DFT-HSE06 run on (103)-oriented CuBS2 surface in I-42d, #122, terminated by a half layer of S over Cu, from the bulk band edges finished: electron affinity = 3.7 eV
DFT-HSE06 run on (10-1)-oriented Ga3AlN4 surface in Cm, #8, terminated by Ga2N2 over GaAlN2, from the bulk band edges finished: electron affinity = 2.7 eV
r2SCAN+U run on (100)-oriented Sc2V2O7 surface in P-1, #2, terminated by a half layer of O over O and V, from the bulk band edges finished: electron affinity = 5.0 eV
r2SCAN+U run on (001)-oriented Ca2GaMoO6 surface in P2_1/c, #14, terminated by Ca2O2 over 2 O, from the bulk band edges finished: electron affinity = 1.9 eV